Q: What does HSE06 give for an orthorhombic O5PbTi2(100) slab [Pmmn] (9.3 Å film)?
A: The theoretical bandgap is 4.1 eV.

Q: What does optB86b-vdW give for a neutral S-on-Se antisite in ZrSnS3Se [Imm2] (24-atom cell)?
A: The theoretical HOMO-LUMO gap is 0.054 eV.

Task: estimate the PBEsol result for O on the P site (OP) in orthorhombic Ba2MgP2 [Ibam] (1 in 12) (remark: doubtful: it relaxed to a cell whose proportions differ from the given one's by over 8%).
Answer: theoretical maximum gap around the Fermi energy 0.613 eV and theoretical HOMO-LUMO gap 0.000 eV

Task: estimate the r2SCAN result for a neutral vacant S site (VS) (site 6 of 8) in a sheet of Nb2S8SnTi (36-atom cell).
Answer: density of electronic states g(E) within roughly 0.4 eV on either side of the Fermi level 0.296 states/eV per atom

Task: estimate the LDA result for In on the Ga site (InGa) (3-fold site) in orthorhombic BaGa6Mg2 [Immm] (1 in 24).
Answer: density of electronic states g(E) within roughly 0.4 eV on either side of the Fermi level 0.330 states/eV per atom

Q: What does PBEsol give for a neutral O vacancy in CaCu3Sn4O12 [Im-3] (40-atom cell, from the pure elements) (remark: doubtful)?
A: The E_form is 3.4 eV.

Task: estimate the HISS result for Br on the I site (BrI) in a sheet of CaITeTl (1 in 9).
Answer: theoretical maximum gap around the Fermi energy 3.179 eV and theoretical HOMO-LUMO gap 3.179 eV

Task: estimate the PBEsol+DMFT result for Fe3Pt [R-3m].
Answer: maximum dynamically screened moment of a d shell in the paramagnetic state 2.443 μ_B and largest instantaneous d-shell magnetic moment 2.712 μ_B

Task: estimate the LDA result for neutral antisite Y on the Ga sublattice (YGa) (5-fold site) in tetragonal Ga6Y [P4/nbm] (28-atom cell, Ga-rich) (remark: doubtful: it includes the strain energy of another functional's geometry).
Answer: E_form 3.2 eV

Q: What does HSE06 give for a monoclinic FeMn4Ni5(110) slab [C2/m] (7.7 Å film)?
A: The density of electronic states g(E) within roughly 0.2 eV on either side of the Fermi level is 0.144 states/eV per atom, the spin polarization ratio near the Fermi energy is 61.98 % and the maximum local spin moment is 4.204 μ_B.

Task: estimate the PBEsol result for an orthorhombic CdMgTe3Zn(010) slab [Imm2] (6.7 Å film).
Answer: IP 5.3 eV

Task: estimate the MS1 result for triclinic AsCaP2 [P-1].
Answer: atomic volume 22 Å³/atom